According to r2SCAN+rVV10, Nb_In in InAs has a minimum Nb–As interatomic distance in charge state +2 of 2.49 Å, a Nb off-site displacement, q = +2 of 0.08 Å, a minimum Nb–As interatomic distance in charge state +1 of 2.53 Å, a Nb off-site displacement, q = +1 of 0.07 Å, a minimum Nb–As interatomic distance in charge state 0 of 2.56 Å and a Nb off-site displacement, q = 0 of 0.07 Å.